r2SCAN predicts that PtCu4Ga (P-3m1) has a Ga 4p orbital occupancy per atom of 2.8 and an occupied Ga 4p band centre relative to EF of -4.24 eV. r2SCAN+rVV10 gives triclinic Sr(H2SO4)(HSO4)2 (P-1, no. 2) an effective mass of electrons of 0.56 m₀. r2SCAN predicts that hexagonal Nb4GaC2Sb (P-6m2, no. 187) has a Nb 4d orbital occupancy per atom of 4.1, an occupied Nb 4d band centre relative to EF of -3.30 eV, a Ga 4s orbital occupancy per atom of 1.1, an occupied Ga 4s band centre relative to EF of -6.41 eV, a Ga 4p orbital occupancy per atom of 2.1 and an occupied Ga 4p band centre relative to EF of -2.73 eV. r2SCAN+rVV10 gives C6H5Ag2ClO5S (P21/c) an O 2p orbital occupancy per atom of 4.9, a band center ε_2p − E_VBM of occupied O states of -4.52 eV, a S 3p orbital occupancy per atom of 1.3, a band center ε_3p − E_VBM of occupied S states of -7.41 eV, a Cl 3p orbital occupancy per atom of 5.0 and a band center ε_3p − E_VBM of occupied Cl states of -4.17 eV. r2SCAN gives orthorhombic SrPdCuAl5 (Imm2, no. 44) a Fermi-level density of states of 0.25 per eV per atom. r2SCAN gives orthorhombic Mg3Rh3Ga (Cmmm, no. 65) a single-crystal elastic constant C44 of 53.6 GPa, a single-crystal elastic constant C55 of 62.3 GPa and a single-crystal elastic constant C66 of 53.9 GPa. r2SCAN predicts that monoclinic Pd8Cu2Ge (C2/m, no. 12) has an Im ε_inter at ħω = 3 eV of 11 and an Im ε_inter at ħω = 5 eV of 5.6. r2SCAN predicts that Ba2Ir3 (Cmce) has an optical reflectivity R at 450 nm of 53 %, an optical reflectivity R at 550 nm of 52 %, an optical reflectivity R at 633 nm of 54 % and an optical reflectivity R at 650 nm of 54 %. r2SCAN shifted to the HSE06 gap gives La2CuO4 (Cmce) a real part of the refractive index for E ∥ a at 589 nm of 2.34, a refractive index at 589 nm for light polarized along b of 2.08 and a c-axis refractive index at 589 nm of 2.39. r2SCAN predicts that monoclinic Mo3Al2Ge4 (C2, no. 5) has a NN Al–Ge separation of 2.58 Å and a NN Mo–Ge separation of 2.59 Å. r2SCAN predicts that monoclinic BaNi3Si2 (C2/m, no. 12) has a Drude plasma energy ħΩ_p of 3.00 eV, a Fermi velocity vF (rms) of 3.09 ×10⁵ m/s, a ρ0λ product of 18.5 ×10⁻¹⁶ Ω m², a minimum plasma frequency of 1.94 eV, a maximum plasma frequency of 3.80 eV and a product of resistivity and electron mean free path along the most favourable axis of 13.0 ×10⁻¹⁶ Ω m². r2SCAN predicts that rhombohedral Y2Rh3Ir (R-3m, no. 166) has a mean net atomic charge of Y from Bader analysis of 1.68 e, a mean net atomic charge of Rh from Bader analysis of -0.75 e and a mean net atomic charge of Ir from Bader analysis of -1.10 e.